## zinc-blende InP (F-43m, no. 216), N atom occupying a P lattice site (N_P), zero net charge
r2SCAN meta-GGA results
off-center displacement of N: 0.00 Å

## corundum (Al2O3), vacancy on the O sublattice (V_O), M_tot = 0 μ_B at q = 0, M_tot = 1 μ_B at q = -1
DD-r2SCAN results
remark: one charge is never the lowest (negative U); from an extrapolated curve; such values missed their lab check
Franck–Condon shift d_FC in charge state -1, from the geometry of charge state 0: 1.70 eV
Huang–Rhys factor in charge state -1, starting from the geometry of charge state 0: 39

## the reaction Ru(PF2)2(PF3)2* → Ru(PF2)(PF3)2* + PF2* on Ru(0001)
RPBE//rev-vdW-DF2 results
E_TS − E_IS, with the adsorbed reactant as initial state: 0.20 eV

## reaction CFCl2I(g) + e⁻ → CCl2I⁺(g) + F(g) + 2e⁻
r2SCAN-D4//ωB97X-D3(BJ) results
thermochemical reaction threshold ΔE(0 K): 12.07 eV

## B4 ZnO, As atom occupying an O lattice site (As_O), charge +1, spin 1, about C1 symmetry, nucleus: O with 4 Zn at 1.92 to 1.99 Å, 3.34 Å from the atom with the most spin
HSE06 hybrid DFT results
isotropic ¹⁷O hyperfine constant A_iso: -9.90 MHz
¹⁷O anisotropic HFCC A_aniso (A∥ = A_iso + 2A_aniso): -4.98 MHz
¹⁷O nuclear quadrupole coupling e²Qq/h: -0.86 MHz
asymmetry of the EFG tensor: 0.40
spin-up minus spin-down electron count in the atom's Voronoi cell: 0.058 electrons
net s-electron spin within the atom's projector augmented-wave sphere: 0.003 electrons

## tetragonal (P42/nmc) phase of ZrO2 doped with Ga on 6.25% of cation sites, with 1.56% of the O sites vacant for charge compensation, lattice-matched to the polar phase's (001) plane under 0% biaxial strain, own minimum-energy orientation, cation disorder from a single Zr30Ga2O63 SQS
DFT-LDA results
remark: the same calculation in r2SCAN+rVV10 missed its lab check
mean static k value at fixed strain: 38.8
static κ normal to the film at fixed strain, in-plane fourfold axis: 47.8
smallest principal static relative permittivity, strain-clamped: 20.0
middle eigenvalue of the static dielectric tensor at fixed strain: 47.8
maximum principal static dielectric constant, strain-clamped: 48.5

## aqueous conversion of [Cu(C2O4)2(H2O)]²⁻ (square pyramidal, doublet, ligand bound by 4 carboxyl O) to [Cu(C2O4)2]²⁻ (square planar, doublet, ligand bound by 4 carboxyl O), balanced by liquid water; ligand, in any protonation state: oxalate
PBE0-D3(BJ)/SMD//B3LYP-D4 with no outer waters results
remark: not checked against measurements
standard ΔG at 25 °C: -3.1 kJ/mol

## m-HfO2, W atom occupying a Hf lattice site (W_Hf), q = +2
r2SCAN meta-GGA results
remark: such values missed their lab check
initial-state O 1s BE shift vs. pristine bulk (one atom at 1.9 Å from the defect center, lower-valued of 2 distinct environments there): 1.43 eV
initial-state O 1s core-level binding energy shift relative to the pristine crystal for an atom 1.9 Å from the defect center (higher value of 2 inequivalent site types at that distance): 1.76 eV
initial-state chemical shift of the oxygen 1s binding energy, referenced to the perfect host, for the atom with the 3rd highest value among 3 distinct kinds located 2.0 Å from the centre of the defect: 1.07 eV
initial-state O 1s core-level shift (ΔBE) from pristine bulk for one atom in the shell 2.0 Å from the defect center, ranked 2nd of the shell's 3 site classes by decreasing value: 1.15 eV
initial-state ΔE_B(O 1s), defective minus perfect crystal, for a single atom 2.0 Å from the defect centre (highest signed value of 3 site types there): 1.22 eV
initial-state O 1s BE shift vs. pristine bulk (one atom at 2.2 Å from the defect center, lower-valued of 2 distinct environments there): 0.62 eV

## H2SO4-aided reaction of Si(OH)3-N(SiH3)2 (SiN cluster model) with liquid water to break the Si-N bond, 3 extra explicit H2O, [preassociated etchant] = 1 M, associative mechanism
r2SCAN-D4/SMD//B3LYP-D4 results
remark: this method missed its lab check
relative free energy of the product complex (PC) at 25 °C, with the sum of the isolated reactants set to zero: -8.0 kJ/mol

## gaseous MoH2Cp2
PBE0-D3(BJ) results
shortest center-to-ligand Mo-C bond length: 2.227 Å
d_max(Mo-C), central Mo to ligand C: 2.317 Å
bond length between the central Mo atom and the ligand H atom: 1.674 Å
intrinsic atomic orbital (IAO) charge on the central Mo: 0.64 e
q_Bader of the central Mo: 1.28 e

## two-atom system of uncharged Zr and Xe in free space, lowest-energy electronic solution found, head-on encounter, energy as E_CM
scalar-relativistic LDA results
remark: not checked against measurements
internuclear separation at closest approach for E = 1000 eV: 0.707 Å
internuclear separation at closest approach for E = 3000 eV: 0.503 Å

## one Ca atom on free-standing pristine monolayer 1H-MoS2
rev-vdW-DF2 on r2SCAN+rVV10 geometries results
remark: not checked against measurements; assumes that the spin changes freely
activation energy for penetration of the sheet from the site where it lands: 6.24 eV

## gallium zinc oxide (amorphous, 1 Ga per 5 Zn), Ga atom (neighbours O at 1.82, 1.83, 1.85 and 1.94 Å; nearest metal Zn at 2.99 Å; 3.6 Å from the defect) at interstitial H (charge +1; as a hydroxyl; nearest metals Zn at 2.6 Å, Zn at 2.7 Å, Zn at 2.8 Å, Zn at 3.0 Å and Zn at 3.0 Å)
HSE06 on r2SCAN geometries results
remark: such values missed their lab check; a learned potential made the glass; includes a lasting rearrangement of the glass
nuclear quadrupole coupling constant C_Q of ⁷¹Ga: 16.7 MHz
asymmetry η_Q of the quadrupole coupling tensor: 0.71

## two-atom system of uncharged Ba and W in free space, lowest electronic state located, positive if the negative end points away from W
scalar-relativistic r2SCAN results
dipole at 1.5 Å internuclear separation: -0.82 D
dipole at 1.6 Å internuclear separation: -0.94 D
dipole at 1.8 Å internuclear separation: -1.77 D
dipole at 2 Å internuclear separation: -3.31 D
dipole at 2.2 Å internuclear separation: -6.00 D
dipole at 2.4 Å internuclear separation: -6.44 D

## amorphous In-Zn oxide (In:Zn = 2:1), O atom (bonded to 1 In and 3 Zn; 2.94 Å from the defect) at an O vacancy holding two H (charge +2; as one H on metal and a hydroxyl; the missing O was bonded to 2 In and 2 Zn; nearest metals In at 2.0 Å, Zn at 2.1 Å, In at 2.7 Å, Zn at 3.3 Å and Zn at 3.4 Å)
r2SCAN meta-GGA results
remark: such values missed their lab check; a learned potential made the glass
nuclear quadrupole coupling constant C_Q of ¹⁷O: -0.53 MHz
asymmetry η_Q of the quadrupole coupling tensor: 0.51

## Al4Ca (I4/mmm) (001) plane, Al-terminated, no roughness or adsorbates, cut with its top layer 1.53 Å above the next (Al) layer, termination variant 1, primitive surface cell
r2SCAN meta-GGA results
top-layer relaxation (negative inward): 0.5 %

## the gas-phase ion-pair formation e⁻ + GaMe2(CH2Ph) → GaMe2⁺ + CH2Ph⁻ + e⁻
B2GP-PLYP-D3(BJ)//ωB97X-D3(BJ) results
remark: not checked against measurements
thermochemical reaction threshold ΔE(0 K): 7.80 eV

## Zn/Si co-doped rocksalt AlN with 4.17% Zn and 4.17% Si on the cation sites, fully relaxed, single Al44Zn2Si2N48 SQS
DFT-LDA results
remark: not checked against measurements
cell parameter a: 4.017 Å

## MnP-type PdSi(010) + 14.6 O/nm² (random deposition, annealed), configurational average (2 samples), supercell area A = 137 Å²
r2SCAN meta-GGA results
d_Pd-O (mean, added atom–substrate bonds): 2.23 Å
d_Si-O (mean, added atom–substrate bonds): 1.65 Å

## H-Si(100)(2×1) with one Si-H bond on each dimer atom, one impact of a neutral 25 eV Ar atom, incident along the normal, aimed at a point 0.1 Å from the middle of the widest gap between the top atoms, on a line that passes 1.91 Å from Si 1.2 Å below the top and 0.15 Å from Si 2.5 Å below the top, slab at 0 K, at the moment of the greatest force on the projectile
RPBE on r2SCAN geometries results
remark: not checked against measurements; one trajectory, not a mean
potential energy referenced to the undisturbed surface and a distant projectile: 14.25 eV

## wurtzite ZnO containing 16.7 at.% magnesium relative to total cations, fully relaxed, single Zn40Mg8O48 SQS
r2SCAN+rVV10 results
remark: not checked against measurements
clamped static relative permittivity perpendicular to the c axis: 7.92
static k value along c at fixed strain: 8.80

## bare (0001)-oriented β-Si3N4 surface, C atom (in C2H5O; bonded to 2 H, O and C) of reacted EtOH (split into C2H5O (on Si) and H (on N)), surface concentration Γ = 0.67 nm⁻²
PBEsol ΔSCF on r2SCAN+rVV10 geometries results
remark: not checked against measurements; the surface is metastable, as it has a lower form; other products may be lower
core-level C 1s binding-energy shift (relative to C bonded to 2 H, O and C in gaseous EtOH): -1.04 eV

## two-atom system of uncharged Nb and Te in free space, lowest electronic state found, unrestricted calculation
scalar-relativistic ωB97M-V results
remark: unlike r2SCAN's
excess of α over β electrons at an interatomic distance of 1.4 Å: 1

## gas-phase dissociative electron attachment e⁻ + SiMe2F(NHSiMe3) → SiMe2(NHSiMe3) + F⁻
r2SCAN-D4//ωB97X-D3(BJ) results
remark: not checked against measurements
thermochemical reaction threshold ΔE(0 K): 3.49 eV